First-principles data

Formula & System & Method & Remark & Number of free carriers per dopant in the host's bands \\
\hline
Re-doped HfS2 (P3̅m1), 4.17% Re_Hf, 6.2×10²⁰ cm⁻³ & bulk layered crystal, periodic array of neutral dopants, at the undoped r2SCAN+rVV10 lattice, no spin-orbit coupling & LAK on r2SCAN+rVV10 geometries & not checked against measurements; one dopant per cell can't show mixed charge states & 0.00 \\